Calculations on Zn2SSe (P3m1, no. 156) (-0.5% biaxial strain in the (0001) plane) with PBE+D3(BJ) yield a hole effective mass (harmonic mean over directions) of 0.347 m_0, a strain energy per atom of 0.192 meV atom⁻¹ and a mean in-plane stress σ∥ (positive = tensile) of -0.793 GPa. With DFT-PBE, we obtain for calcite CaCO3 a hole effective mass (harmonic mean over directions) of 2.626 m_0. Calculations on A-type Sc2O3 with DFT-PBE yield a hole effective mass (harmonic mean over directions) of 0.836 m_0. With DFT-PBE, we obtain for Zr3TiO8 (Amm2, no. 38) (-1.5% uniaxial strain along [100]) (remark: doubtful) a hole effective mass (harmonic mean over directions) of 1.617 m_0. Calculations on AgP2SbSe6 (C2) with DFT (LDA) yield a hole effective mass (harmonic mean over directions) of 0.621 m_0. Calculations on Sc5BN6 (P3m1, no. 156) with DFT-r2SCAN (remark: doubtful) yield a hole effective mass (harmonic mean over directions) of 3.098 m_0. With PW91, we obtain for HfZr3O8 (R-3m) a hole effective mass (harmonic mean over directions) of 0.713 m_0. Calculations on α-SnCN2H5I3 (Amm2) (+3% uniaxial strain along [010], other dimensions held) with DFT (LDA) yield a hole effective mass (harmonic mean over directions) of 0.065 m_0, a strain energy per atom of 1.262 meV atom⁻¹ and a uniaxial stress σ (positive in tension) of 0.793 GPa. Calculations on rocksalt AgCl (Fm-3m, no. 225) (+2.4% biaxial strain in the (111) plane, other dimensions held) with WC+SOC (remark: doubtful) yield a hole effective mass (harmonic mean over directions) of 0.732 m_0. Calculations on In4GaP5 (Imm2, no. 44) (-3.6% uniaxial strain along [001], other dimensions held) with DFT-PBEsol yield a hole effective mass (harmonic mean over directions) of 0.166 m_0, a strain energy per atom of 10.27 meV atom⁻¹ and a uniaxial stress σ (positive in tension) of -3.750 GPa. Calculations on Ge3Si3N8 (Pm, no. 6) (-1% uniaxial strain along [001]) with DFT-PBEsol yield a hole effective mass (harmonic mean over directions) of 1.195 m_0, a strain energy per atom of 0.960 meV atom⁻¹ and a uniaxial stress σ (positive in tension) of -2.350 GPa. Calculations on InHF2 (P4/mmm, no. 123) (-1.6% biaxial strain in the (001) plane) with DFT-PBEsol yield a hole effective mass (harmonic mean over directions) of 0.560 m_0, a strain energy per atom of 6.913 meV atom⁻¹ and a mean in-plane stress σ∥ (positive = tensile) of -4.330 GPa.